At the r²SCAN+rVV10 level, the band of the N-H stretch of weakly hydrogen-bonded NH bonded to three Ga (one mode per cell) at the reacting site after the step N-H* + HfCl4 → N-HfCl3* + HCl on (NH₂ + H)/GaN(101̄0) at full coverage (one NH₂ atop each surface Ga, one H atop each surface N) (1.0 nm² per periodic cell) (remark: the product may have lower forms) shows a vibrational frequency in the harmonic approximation of 3351 cm⁻¹ and a harmonic wavenumber with deuterium substituted for hydrogen of 2448 cm⁻¹. According to DFT (PBEsol), the band of the rock of CH3 bonded to N (mixed with the bend of OH bonded to Si; the higher in wavenumber of 2 such; one mode per cell) at the reacting site after the step O-HfCl3* + MeNH2 → O-HfCl2(NHMe)* + HCl (earlier: HfCl4 binds at O-H and loses Cl as HCl) on SiO₂(101) (α-cristobalite, 4.9 single silanols/nm²) (1.6 nm² per periodic cell) (remark: such values missed their lab check in r2SCAN+rVV10; another conformer than in r2SCAN+rVV10; the product may have lower forms) has a vibrational frequency in the harmonic approximation of 1088 cm⁻¹. According to PBEsol at r²SCAN's lattice, O on P's site next to Si on In's site in zinc-blende InP [F-43m] (charge 0, Cs symmetry, local vibrational mode: the 3rd highest of 8) has an ω_harm (64-site cell, 1 k-point) of 385 cm⁻¹. According to r²SCAN+rVV10, the band of the wag of SiH2 bonded to C and Ge (mixed with the rock of CH3 bonded to Si; Si-C stretch of CH3 bonded to Si; one mode per cell) at the reacting site after the step SiH3CH3(g) → SiH2CH3* + H* (at neighbouring atoms of two dimers in one row (bare Si and bare Ge)) on clean Si(001)-2×1 (2.4 nm² cell) (remark: the product may have lower forms) has a vibrational frequency in the harmonic approximation of 668 cm⁻¹ and a harmonic wavenumber with deuterium substituted for hydrogen of 492 cm⁻¹. At the DFT (r2SCAN) level, a pair made of a Ga antisite on the Sb site and Be substituting for Ga in zinc-blende gallium antimonide [F4̄3m] (charge -1, C3v symmetry, local vibrational mode: the 2nd highest of 2 found about its light atoms) shows a vibrational frequency in the harmonic approximation of 254 cm⁻¹ and an ω_harm (64-site cell, 1 k-point) of 250 cm⁻¹. At the r²SCAN+rVV10 level, the band of the bend of OH bonded to three Y (the lower in wavenumber of 2 such; 2 modes per cell) at the reacting site before the step O-H* + MoO2Cl2 → O-MoO2Cl* + HCl on Y₂O₃(111) (bixbyite, hydroxylated, 3.1 bridging OH/nm²) (1.9 nm² per periodic cell) (remark: such values missed their lab check in r2SCAN+rVV10) shows an intensity-weighted average harmonic wavenumber of 512 cm⁻¹ and a harmonic wavenumber with deuterium substituted for hydrogen of 377 cm⁻¹. According to RPBE at r²SCAN's lattice, a pair made of interstitial H and Zr substituting for Ga in beta-gallium oxide [C2/m] (charge 0, at a 6-fold site of Ga, Cs symmetry, local vibrational mode: the 2nd highest of 3) has an ω_harm (80-site cell, 1 k-point) of 1313 cm⁻¹. At the r²SCAN+rVV10 level, the band of the C-H stretch of CH bonded to two C and two Mo (the higher in wavenumber of 2 such; one mode per cell) at the reacting site after the step aniline → NHPh* + H* (aniline dissociates at a bond to H) on bare Mo(110) (1.1 nm² cell) (remark: such values missed their lab check in r2SCAN+rVV10; the product may have lower forms) shows a vibrational frequency in the harmonic approximation of 3127 cm⁻¹, a band position with Morse anharmonic correction of 2996 cm⁻¹ and a harmonic wavenumber with deuterium substituted for hydrogen of 2305 cm⁻¹. At the HSE06 at r²SCAN's lattice level, a pair made of O substituting for As and O substituting for As in zinc-blende aluminum arsenide [F4̄3m] (charge +2, C2v symmetry, local vibrational mode: the 2nd highest of 10 found about its light atoms, shared by the defect's O and O) (remark: further local modes may be missing) shows an ω_harm (64-site cell, 1 k-point) of 475 cm⁻¹. According to DFT (PBEsol), the band of the O-H stretch of weakly hydrogen-bonded OH bonded to two Al (one mode per cell) at the reacting site after the step O-MoCl4* + H2O → O-MoCl3(OH)* + HCl (earlier: MoCl5 binds at O-H and loses Cl as HCl) on surface-hydroxylated α-Al₂O₃(0001) with bridge-bonded OH at an areal density of 15.3 nm⁻² (1.4 nm² per periodic cell) (remark: such values missed their lab check in r2SCAN+rVV10; the product may have lower forms) has a vibrational frequency in the harmonic approximation of 3669 cm⁻¹. At the DFT (r2SCAN) level, a pair made of interstitial H and Ca substituting for Al in wurtzite aluminum nitride [P6₃mc] (charge +1, C1 symmetry, local vibrational mode: the 2nd highest of 3, a bend or wag of H across its bond to N) shows a vibrational frequency in the harmonic approximation of 1050 cm⁻¹. According to DFT (PBEsol), the band of the symmetric C-H stretch of CH3 bonded to Ga (2 modes per cell) at the reacting site after the step GaMe3 → GaMe2* + Me* on bare Ir(111) (1.0 nm² cell) (remark: such values missed their lab check in r2SCAN+rVV10; the product may have lower forms) has an intensity-weighted average harmonic wavenumber of 2941 cm⁻¹.